## gas-phase reaction YCl → Y + Cl
PBE0-D3(BJ) results
remark: not checked against measurements
bond strength as the dissociation enthalpy at T = 298 K: 503.0 kJ mol⁻¹
ΔS of reaction at T = 298 K and p = 1 bar: 100 J/(mol K)

## gas-phase reaction Cd(OH)2 → Cd(OH) + OH
CCSD(T)//PBE0-D3(BJ) results
remark: not checked against measurements
bond strength as the dissociation enthalpy at T = 298 K: 342.6 kJ mol⁻¹

## the gas-phase reaction CoCp(CO)(thf) → CoCp(CO) + THF, thf: tetrahydrofuran
ωB97M(2)//PBE0-D3(BJ) results
remark: this method missed its lab check; a ground state's spin is unsure
bond strength as the dissociation enthalpy at T = 298 K: 42.1 kJ mol⁻¹

## gas-phase reaction Pd(C5Me5)2 → Pd(C5Me5) + C5Me5
PBE0-D3(BJ) results
remark: not checked against measurements; a ground state's spin is unsure
bond strength as the dissociation enthalpy at T = 298 K: 253.6 kJ mol⁻¹
ΔS of reaction at T = 298 K and p = 1 bar: 246 J/(mol K)

## gas-phase reaction Mn(MeCp)(CO)3 → Mn(CO)3 + MeCp
CCSD(T)//PBE0-D3(BJ) results
remark: not checked against measurements; a ground state's spin is unsure; a large T1 diagnostic
bond strength as the dissociation enthalpy at T = 298 K: 537.5 kJ mol⁻¹

## gas-phase reaction GaBr3(CO) → GaBr3 + CO
PBE0-D3(BJ) results
remark: this method missed its lab check
bond strength as the dissociation enthalpy at T = 298 K: 27.9 kJ mol⁻¹
ΔS of reaction at T = 298 K and p = 1 bar: 130 J/(mol K)

## gas-phase reaction SnCl4(NH2Me) → SnCl4 + MeNH2
ωB97M(2)//PBE0-D3(BJ) results
remark: not checked against measurements
bond strength as the dissociation enthalpy at T = 298 K: 77.9 kJ mol⁻¹

## gas-phase reaction MoCp(allyl)(CO)2 → Mo(allyl)(CO)2 + Cp
ωB97M(2)//PBE0-D3(BJ) results
remark: not checked against measurements; far from the other functionals; a ground state's spin is unsure
bond strength as the dissociation enthalpy at T = 298 K: 517.3 kJ mol⁻¹

## gas-phase reaction AlHMe2 → AlHMe + Me
ωB97M-V//PBE0-D3(BJ) results
remark: not checked against measurements
bond strength as the dissociation enthalpy at T = 298 K: 355.6 kJ mol⁻¹
free energy change ΔG for the reaction at 298 K, 1 bar: 311 kJ mol⁻¹
free energy change ΔG for the reaction at 500 K, 1 bar: 279 kJ mol⁻¹
free energy change ΔG for the reaction at 700 K, 1 bar: 248 kJ mol⁻¹

## gas-phase reaction MoO(NH2)4 → MoO(NH2)3 + NH2
CCSD(T)//PBE0-D3(BJ) results
remark: not checked against measurements
bond strength as the dissociation enthalpy at T = 298 K: 219.2 kJ mol⁻¹

## gas-phase reaction TaCl4(OH) → TaCl4 + OH
ωB97M(2)//PBE0-D3(BJ) results
remark: not checked against measurements
bond strength as the dissociation enthalpy at T = 298 K: 424.2 kJ mol⁻¹

## the gas-phase reaction Nb(NtBu)(NH2)3 → Nb(NtBu)(NH2)2 + NH2
ωB97M(2)//PBE0-D3(BJ) results
remark: not checked against measurements
bond strength as the dissociation enthalpy at T = 298 K: 396.1 kJ mol⁻¹